{"compound": "Fe4As2O9", "space_group": "Pbam, orthorhombic", "method": "r2SCAN+U", "formation energy [eV/atom]": -1.57}
{"compound": "Ca2Al3Zr14N19", "space_group": "P3m1", "method": "DFT (r2SCAN)", "least plasma energy over polarisations [eV]": 0.05, "ratio of the second-greatest to the greatest of the three principal plasma energies": 1, "share of sunlight that a flat surface absorbs [%]": 22, "transmittance of daylight through a film 10 nm thick [%]": 83, "plasmonic quality −ε1/ε2 at 800 nm": 12.33, "reflectance at 800 nm [%]": 96}
{"compound": "Ca2BAsN4 (130) surface", "space_group": "I-4, tetragonal", "method": "DFT (r2SCAN)", "surface energy [J/m2]": 0.95}
{"compound": "Ag2CuSbS4", "space_group": "I-42m, tetragonal", "system": "temperature: 300", "method": "Boltzmann equation in r2SCAN", "mean width of the phonons, as a share of their frequency, at 300 K by the Boltzmann equation in r2SCAN [%]": 5.20, "share of the lattice thermal conductivity that is tunnelling between modes at 300 K by the Boltzmann equation in r2SCAN [%]": 14.00}
{"compound": "zinc-blende Ge0.5Si0.5", "space_group": "F-43m, cubic", "system": "temperature: 300", "method": "DFT (PBEsol)", "lattice thermal conductivity along c at 300 K by the Boltzmann equation in PBEsol [W/(m K)]": 114.60}
{"compound": "Cs2MgP2O6", "space_group": "R-3m, rhombohedral", "method": "r2SCAN+rVV10", "net magnetic moment [μB/atom]": 0.00}
{"compound": "KNdTi2O6", "space_group": "Fm-3m, cubic", "method": "r2SCAN+rVV10", "remark": "4f levels left out", "calculated band gap [eV]": 2.14}
{"compound": "InSI (indium sulfide iodide)", "space_group": "Pbca, orthorhombic", "method": "HSE06+D3", "remark": "relaxed again to a c axis 12% shorter than its try's", "frequency of the strongest infrared line in HSE06 [cm⁻¹]": 282, "strength of the strongest infrared line in HSE06 [km/mol per formula unit]": 207, "strength per volume of all the infrared lines in HSE06 [km/mol per Å³]": 6.18, "share of the strongest infrared line in the strength of all, in HSE06 [%]": 34, "highest vibration at Γ, without the longitudinal shift, in HSE06 [cm⁻¹]": 341}
{"compound": "ScAl2C2", "space_group": "P-3m1, trigonal", "system": "spin-orbit: if heavy", "method": "DFT (r2SCAN)", "resistivity at 300 K of a square wire 8 nm wide in r2SCAN, with any correction for spin-orbit coupling [μΩ cm]": 22.1}
{"compound": "K5CuO2(O2)", "space_group": "P212121", "method": "r2SCAN+U", "net magnetic moment [μB/atom]": 0.00}
{"compound": "PtGeTe (111) surface", "space_group": "P213, cubic", "method": "r2SCAN+rVV10", "remark": "may be polar", "surface energy [J/m2]": 1.32}
{"compound": "SbF (antimony monofluoride)", "space_group": "R-3m, rhombohedral", "method": "vdW-DF-cx", "formation energy [eV/atom]": -1.32}